According to r²SCAN+rVV10 + harmonic transition-state theory on rescaled r²SCAN geometries and vibrations, O<sub>i</sub> migration in V<sub>2</sub>N [#162] (direction of minimum diffusion coefficient: [001]) (remark: not checked against measurements; one saddle of the network is mostly a move of host atoms, with an assumed prefactor) has a log₁₀ D (D in m²/s) at 100 °C of -42.3, a log₁₀ D (D in m²/s) at 400 °C of -26.3, a log₁₀ D (D in m²/s) at 800 °C of -18.9, a diffusion E<sub>a</sub> (local Arrhenius slope, 400 °C) of 2.65 eV and a log₁₀[D₀/(m² s⁻¹)] at 400 °C of -6.4.
At the PBEsol + harmonic transition-state theory on rescaled r²SCAN geometries and vibrations level, one fluorine atom introduced into the amorphous Ru<sub>72</sub>B<sub>28</sub> structure (over-barrier hopping only, averaged over simulation cells) (remark: not checked against measurements; a most stable site has a host atom moved to another place, and a lower one may have been missed; a site's energy may be too low, if the glass itself settled; for H in metallic glasses such barriers are mostly above the measured ones; a learned potential made the glass; may be off by several orders of magnitude) shows a log₁₀(D/m² s⁻¹) at 25 °C of -41.2, a log₁₀(D/m² s⁻¹) at 100 °C of -34.3 and a log₁₀(D/m² s⁻¹) at 400 °C of -22.1.
According to PBEsol + harmonic transition-state theory on rescaled r²SCAN geometries and vibrations, an extra H atom in amorphous Ru80P20 (mean over cells, no tunneling) (remark: the same calculation in r2SCAN missed its lab check on diffusion barriers; for H in metallic glasses such barriers are mostly above the measured ones; a learned potential made the glass; may be off by several orders of magnitude) has a log₁₀(D/m² s⁻¹) at 25 °C of -19.2, a log₁₀(D/m² s⁻¹) at 100 °C of -16.7 and a log₁₀(D/m² s⁻¹) at 400 °C of -12.2.
According to PBEsol + harmonic transition-state theory on rescaled r²SCAN geometries and vibrations, I<sub>i</sub> migration in AlIr [#221] (remark: not checked against measurements; the real crystal is probably full of vacancies, unlike this ideal one; the small cell strains the interstitial, raising its energy; the small cell strains the saddle, raising its energy; most of the impurity would be trapped at vacancies, so a measured diffusivity would be lower) has a log₁₀ D (D in m²/s) at 100 °C of -22.9, a log₁₀ D (D in m²/s) at 400 °C of -15.7, a log₁₀ D (D in m²/s) at 800 °C of -12.4, a diffusion E<sub>a</sub> (local Arrhenius slope, 400 °C) of 1.19 eV and a log₁₀[D₀/(m² s⁻¹)] at 400 °C of -6.9.
According to PBEsol + harmonic transition-state theory on rescaled r²SCAN geometries and vibrations, C migration by the interstitial mechanism in IrO2 [P42/mnm] (at rest C takes a site of O and pushes that atom out, in the fastest direction, along [001]) (remark: not checked against measurements; most of the impurity would be trapped at vacancies, so a measured diffusivity would be lower) has a log₁₀ D (D in m²/s) at 100 °C of -34.1, a log₁₀ D (D in m²/s) at 400 °C of -21.9, a log₁₀ D (D in m²/s) at 800 °C of -16.3, a diffusion E<sub>a</sub> (local Arrhenius slope, 400 °C) of 2.02 eV and a log₁₀[D₀/(m² s⁻¹)] at 400 °C of -6.8.
At the r²SCAN+rVV10 + harmonic transition-state theory on rescaled r²SCAN geometries and vibrations level, S<sub>i</sub> migration in IrSi [#62] (S kicks out Si and occupies its site en route, parallel to [001], the direction of fastest transport) (remark: not checked against measurements; one saddle of the network is mostly a move of host atoms, with an assumed prefactor; most of the impurity would be trapped at vacancies, so a measured diffusivity would be lower) shows a log₁₀ D (D in m²/s) at 100 °C of -30.7, a log₁₀ D (D in m²/s) at 400 °C of -19.6, a log₁₀ D (D in m²/s) at 800 °C of -14.5, a diffusion E<sub>a</sub> (local Arrhenius slope, 400 °C) of 1.83 eV and a log₁₀[D₀/(m² s⁻¹)] at 400 °C of -5.9.
At the r²SCAN+rVV10 + harmonic transition-state theory on rescaled r²SCAN geometries and vibrations level, Cl migration by the interstitial mechanism in W [Pm-3n] (remark: not checked against measurements; most of the impurity would be trapped at vacancies, so a measured diffusivity would be lower) shows a log₁₀ D (D in m²/s) at 100 °C of -20.1, a log₁₀ D (D in m²/s) at 400 °C of -13.7, a log₁₀ D (D in m²/s) at 800 °C of -10.8, a diffusion E<sub>a</sub> (local Arrhenius slope, 400 °C) of 1.05 eV and a log₁₀[D₀/(m² s⁻¹)] at 400 °C of -5.8.
According to PBEsol + harmonic transition-state theory on rescaled r²SCAN geometries and vibrations, P migration by the interstitial mechanism in WC [P-6m2] (at rest P takes a site of C and pushes that atom out, in the fastest direction, within the (001) plane) (remark: not checked against measurements; the small cell strains the interstitial, raising its energy; the small cell strains the saddle, raising its energy; the barrier within one plane is at rougher settings; one saddle of the network is mostly a move of host atoms, with an assumed prefactor; one hop wasn't confirmed by a DFT saddle, so a barrier may be higher; most of the impurity would be trapped at vacancies, so a measured diffusivity would be lower) has a log₁₀ D (D in m²/s) at 100 °C of -31.3, a log₁₀ D (D in m²/s) at 400 °C of -20.5, a log₁₀ D (D in m²/s) at 800 °C of -15.5, a diffusion E<sub>a</sub> (local Arrhenius slope, 400 °C) of 1.79 eV and a log₁₀[D₀/(m² s⁻¹)] at 400 °C of -7.1.
At the r²SCAN + harmonic transition-state theory level, Cl<sub>i</sub> migration in Nb<sub>2</sub>N [#162] (resting configuration: Cl substituting for N, displaced N atom pushed off its site, minimum-diffusivity direction [001]) (remark: not checked against measurements; the lowest interstitial has a host atom off its site, which may take a high barrier to reach; in the undisturbed crystal it would dissolve less, bind to vacancies more strongly and perhaps move faster; the small cell strains the saddle, raising its energy; most of the impurity would be trapped at vacancies, so a measured diffusivity would be lower; reaching this path from the most stable site may cost more) shows a log₁₀ D (D in m²/s) at 100 °C of -42.9, a log₁₀ D (D in m²/s) at 400 °C of -26.8, a log₁₀ D (D in m²/s) at 800 °C of -19.3, a diffusion E<sub>a</sub> (local Arrhenius slope, 400 °C) of 2.68 eV and a log₁₀[D₀/(m² s⁻¹)] at 400 °C of -6.7.
According to r²SCAN+rVV10 + harmonic transition-state theory on rescaled r²SCAN geometries and vibrations, C<sub>i</sub> migration in RuO<sub>2</sub> [#136] (direction of minimum diffusivity, lying in the (001) plane) (remark: not checked against measurements; run without spin, though r2SCAN would give the crystal moments; one hop wasn't confirmed by a DFT saddle, so a barrier may be higher; most of the impurity would be trapped at vacancies, so a measured diffusivity would be lower) has a log₁₀ D (D in m²/s) at 100 °C of -25.3, a log₁₀ D (D in m²/s) at 400 °C of -17.0, a log₁₀ D (D in m²/s) at 800 °C of -13.1, a diffusion E<sub>a</sub> (local Arrhenius slope, 400 °C) of 1.38 eV and a log₁₀[D₀/(m² s⁻¹)] at 400 °C of -6.7.
According to r²SCAN + harmonic transition-state theory, O<sub>i</sub> migration in CoSi<sub>2</sub> [#225] (remark: not checked against measurements; one saddle of the network is mostly a move of host atoms, with an assumed prefactor; one hop wasn't confirmed by a DFT saddle, so a barrier may be higher) has a log₁₀ D (D in m²/s) at 100 °C of -23.0, a log₁₀ D (D in m²/s) at 400 °C of -15.9, a log₁₀ D (D in m²/s) at 800 °C of -12.6, a diffusion E<sub>a</sub> (local Arrhenius slope, 400 °C) of 1.18 eV and a log₁₀[D₀/(m² s⁻¹)] at 400 °C of -7.1.
According to r²SCAN+rVV10 + harmonic transition-state theory on rescaled r²SCAN geometries and vibrations, B<sub>i</sub> migration in Nb<sub>4</sub>N<sub>3</sub> [#139] (kick-out of N by B, fastest direction, within the (001) plane) (remark: not checked against measurements; a lower path may have been missed) has a log₁₀ D (D in m²/s) at 100 °C of -65.6, a log₁₀ D (D in m²/s) at 400 °C of -38.7, a log₁₀ D (D in m²/s) at 800 °C of -26.2, a diffusion E<sub>a</sub> (local Arrhenius slope, 400 °C) of 4.48 eV and a log₁₀[D₀/(m² s⁻¹)] at 400 °C of -5.1.
According to r²SCAN + harmonic transition-state theory, H<sub>i</sub> migration in Ta<sub>4</sub>N<sub>5</sub> [#87] (without tunneling correction, fastest direction, weak anisotropy) (remark: not checked against measurements) has a log₁₀ D (D in m²/s) at 100 °C of -32.0, a log₁₀ D (D in m²/s) at 400 °C of -20.3, a log₁₀ D (D in m²/s) at 800 °C of -14.8, a diffusion E<sub>a</sub> (local Arrhenius slope, 400 °C) of 1.96 eV and a log₁₀[D₀/(m² s⁻¹)] at 400 °C of -5.7.